Simulation summary

r2SCAN meta-GGA gives Mn4Co5Zn in P4/mmm a Mn 3d orbital occupancy per atom of 5.8, a centre of gravity of the occupied Mn 3d states with respect to the Fermi energy of -2.13 eV, a Co 3d orbital occupancy per atom of 7.9, a centre of gravity of the occupied Co 3d states with respect to the Fermi energy of -1.81 eV, a Zn 3d orbital occupancy per atom of 9.9 and a centre of gravity of the occupied Zn 3d states with respect to the Fermi energy of -7.23 eV.
r2SCAN meta-GGA predicts that rhombohedral SrCa2Pd3Pt6 in R-3m, No. 166 has a Pd 4d orbital occupancy per atom of 9.4, a centre of gravity of the occupied Pd 4d states with respect to the Fermi energy of -2.75 eV, a Pt 5d orbital occupancy per atom of 9.1 and a centre of gravity of the occupied Pt 5d states with respect to the Fermi energy of -3.18 eV.
r2SCAN meta-GGA gives Mg16Al13 in Cm an Al 3p orbital occupancy per atom of 3.0 and a centre of gravity of the occupied Al 3p states with respect to the Fermi energy of -3.31 eV.
r2SCAN+rVV10 predicts that orthorhombic K2BaCdAs2 in Pmc21, No. 26 has a K 3p orbital occupancy per atom of 6.0, a centre of gravity of the occupied K 3p states with respect to the top of the valence band of -14.81 eV, a Ba 5p orbital occupancy per atom of 6.0, a centre of gravity of the occupied Ba 5p states with respect to the top of the valence band of -12.99 eV, a Cd 4d orbital occupancy per atom of 10 and a centre of gravity of the occupied Cd 4d states with respect to the top of the valence band of -8.43 eV.
r2SCAN+rVV10 gives Tl2Ac2HfS6 in C2/m a Hf 5d orbital occupancy per atom of 2.5, a S 3p orbital occupancy per atom of 4.6 and a centre of gravity of the occupied S 3p states with respect to the top of the valence band of -2.12 eV.
r2SCAN+rVV10 predicts that monoclinic C10H10Cl2N2O4 in P21/c, No. 14 has a N 2p orbital occupancy per atom of 3.7, a centre of gravity of the occupied N 2p states with respect to the top of the valence band of -6.13 eV, a Cl 3p orbital occupancy per atom of 5.1 and a centre of gravity of the occupied Cl 3p states with respect to the top of the valence band of -3.90 eV.
r2SCAN+rVV10 gives rhombohedral MnIn2Se2S2 in R3m, No. 160 a Mn 3d orbital occupancy per atom of 5.3, a centre of gravity of the occupied Mn 3d states with respect to the Fermi energy of -2.52 eV, an In 5s orbital occupancy per atom of 1.0, a centre of gravity of the occupied In 5s states with respect to the Fermi energy of -7.28 eV, an In 5p orbital occupancy per atom of 1.6 and a Se 4p orbital occupancy per atom of 4.6.
r2SCAN meta-GGA predicts that tavorite-type LiAl(PO4)F has an Al 3p orbital occupancy per atom of 0.7, a centre of gravity of the occupied Al 3p states with respect to the top of the valence band of -5.59 eV, a P 3p orbital occupancy per atom of 1.1, a centre of gravity of the occupied P 3p states with respect to the top of the valence band of -5.24 eV, an O 2p orbital occupancy per atom of 5.1 and a centre of gravity of the occupied O 2p states with respect to the top of the valence band of -2.81 eV.
r2SCAN meta-GGA predicts that monoclinic Au2Sb in C2/m, No. 12 has an Au 5d orbital occupancy per atom of 9.7, a centre of gravity of the occupied Au 5d states with respect to the Fermi energy of -4.58 eV, a Sb 5s orbital occupancy per atom of 1.9, a centre of gravity of the occupied Sb 5s states with respect to the Fermi energy of -9.34 eV, a Sb 5p orbital occupancy per atom of 3.4 and a centre of gravity of the occupied Sb 5p states with respect to the Fermi energy of -3.61 eV.
r2SCAN meta-GGA gives tetragonal Sc2Co5SiB2 in P4/mbm, No. 127 a B 2p orbital occupancy per atom of 2.7 and a centre of gravity of the occupied B 2p states with respect to the Fermi energy of -4.24 eV.
r2SCAN meta-GGA predicts that hexagonal LaPd4In6 in P-6m2, No. 187 has a La 5d orbital occupancy per atom of 2.0, a centre of gravity of the occupied La 5d states with respect to the Fermi energy of -2.19 eV, a La 4f orbital occupancy per atom of 0.1, a centre of gravity of the occupied La 4f states with respect to the Fermi energy of -1.59 eV, a Pd 4d orbital occupancy per atom of 9.3 and a centre of gravity of the occupied Pd 4d states with respect to the Fermi energy of -3.22 eV.
r2SCAN meta-GGA gives tetragonal V2Re in I4/mmm, No. 139 a V 3d orbital occupancy per atom of 3.9, a centre of gravity of the occupied V 3d states with respect to the Fermi energy of -1.80 eV, a Re 5d orbital occupancy per atom of 6.0 and a centre of gravity of the occupied Re 5d states with respect to the Fermi energy of -2.80 eV.
r2SCAN meta-GGA gives trigonal CaHfTeO6 in P-31c, No. 163 a Hf 5d orbital occupancy per atom of 1.6, a centre of gravity of the occupied Hf 5d states with respect to the top of the valence band of -2.80 eV, a Te 5s orbital occupancy per atom of 0.7, a centre of gravity of the occupied Te 5s states with respect to the top of the valence band of -8.63 eV, a Te 5p orbital occupancy per atom of 1.2 and a centre of gravity of the occupied Te 5p states with respect to the top of the valence band of -4.86 eV.
r2SCAN+rVV10 predicts that NaH2SI in Pmma has a H 1s orbital occupancy per atom of 0.6, a centre of gravity of the occupied H 1s states with respect to the top of the valence band of -5.18 eV, a S 3p orbital occupancy per atom of 4.5, an I 5p orbital occupancy per atom of 5.7 and a centre of gravity of the occupied I 5p states with respect to the top of the valence band of -0.61 eV.
r2SCAN meta-GGA predicts that Ti4WCo3 in P4/mmm has a Ti 3d orbital occupancy per atom of 2.9, a centre of gravity of the occupied Ti 3d states with respect to the Fermi energy of -2.11 eV, a W 5d orbital occupancy per atom of 5.2, a centre of gravity of the occupied W 5d states with respect to the Fermi energy of -2.04 eV, a Co 3d orbital occupancy per atom of 7.8 and a centre of gravity of the occupied Co 3d states with respect to the Fermi energy of -2.51 eV.
r2SCAN meta-GGA gives rhombohedral Sc2Co3Zn in R-3m, No. 166 a Sc 3d orbital occupancy per atom of 2.0, a centre of gravity of the occupied Sc 3d states with respect to the Fermi energy of -2.04 eV, a Co 3d orbital occupancy per atom of 7.8, a centre of gravity of the occupied Co 3d states with respect to the Fermi energy of -2.59 eV, a Zn 3d orbital occupancy per atom of 9.9 and a centre of gravity of the occupied Zn 3d states with respect to the Fermi energy of -7.53 eV.
r2SCAN meta-GGA predicts that ScZr3Fe in Pnma has a Sc 3d orbital occupancy per atom of 1.8, a centre of gravity of the occupied Sc 3d states with respect to the Fermi energy of -1.25 eV, a Zr 4d orbital occupancy per atom of 3.1, a centre of gravity of the occupied Zr 4d states with respect to the Fermi energy of -1.54 eV, a Fe 3d orbital occupancy per atom of 6.9 and a centre of gravity of the occupied Fe 3d states with respect to the Fermi energy of -1.84 eV.
r2SCAN meta-GGA predicts that tetragonal TiNi5Zn2 in I4/mmm, No. 139 has a Ti 3d orbital occupancy per atom of 3.0, a centre of gravity of the occupied Ti 3d states with respect to the Fermi energy of -2.55 eV, a Ni 3d orbital occupancy per atom of 8.9, a centre of gravity of the occupied Ni 3d states with respect to the Fermi energy of -1.86 eV, a Zn 3d orbital occupancy per atom of 10 and a centre of gravity of the occupied Zn 3d states with respect to the Fermi energy of -7.42 eV.
r2SCAN meta-GGA gives orthorhombic Ca3MgPd3 in Cmcm, No. 63 a Pd 4d orbital occupancy per atom of 9.7 and a centre of gravity of the occupied Pd 4d states with respect to the Fermi energy of -2.98 eV.
r2SCAN meta-GGA gives monoclinic Au4Zn2Sn3 in C2/m, No. 12 an Au 5d orbital occupancy per atom of 9.7, a centre of gravity of the occupied Au 5d states with respect to the Fermi energy of -5.00 eV, a Zn 3d orbital occupancy per atom of 10, a centre of gravity of the occupied Zn 3d states with respect to the Fermi energy of -7.66 eV, a Sn 5s orbital occupancy per atom of 1.8 and a centre of gravity of the occupied Sn 5s states with respect to the Fermi energy of -6.92 eV.
r2SCAN+rVV10 predicts that monoclinic C13H15O4P in P21, No. 4 has an O 2p orbital occupancy per atom of 4.8 and a centre of gravity of the occupied O 2p states with respect to the top of the valence band of -4.66 eV.
r2SCAN meta-GGA gives monoclinic TiPd3Zn in C2/c, No. 15 a Ti 3d orbital occupancy per atom of 2.8, a centre of gravity of the occupied Ti 3d states with respect to the Fermi energy of -2.32 eV, a Pd 4d orbital occupancy per atom of 9.3, a centre of gravity of the occupied Pd 4d states with respect to the Fermi energy of -3.33 eV, a Zn 3d orbital occupancy per atom of 10 and a centre of gravity of the occupied Zn 3d states with respect to the Fermi energy of -7.26 eV.
r2SCAN meta-GGA predicts that KLiSn in I4/mmm has a K 3p orbital occupancy per atom of 6.0, a centre of gravity of the occupied K 3p states with respect to the Fermi energy of -15.29 eV, a Sn 5s orbital occupancy per atom of 1.6, a centre of gravity of the occupied Sn 5s states with respect to the Fermi energy of -6.78 eV, a Sn 5p orbital occupancy per atom of 3.5 and a centre of gravity of the occupied Sn 5p states with respect to the Fermi energy of -1.43 eV.
r2SCAN+U predicts that tetragonal CrGeSbO6 in P42nm, No. 102 has a Cr 3d orbital occupancy per atom of 4.0, a centre of gravity of the occupied Cr 3d states with respect to the top of the valence band of -2.15 eV, a Ge 4s orbital occupancy per atom of 0.6, a centre of gravity of the occupied Ge 4s states with respect to the top of the valence band of -8.66 eV, a Ge 4p orbital occupancy per atom of 0.9 and a centre of gravity of the occupied Ge 4p states with respect to the top of the valence band of -5.61 eV.